* Sc3CuAl3Ge2 in P-62m: r²SCAN formation energy from the elements -0.70 eV per atom
* Cd4HgSTe4 in R3m: r²SCAN+SOC (remark: doubtful: it includes the strain energy of another functional's geometry) formation energy from the elements -0.51 eV per atom
* ZrAg2In in P2/m: PET-OMat-S (machine-learned potential) formation energy from the elements -0.08 eV per atom
* Zr8AgAuGa2 in P422: HSE06 formation energy from the elements -0.31 eV per atom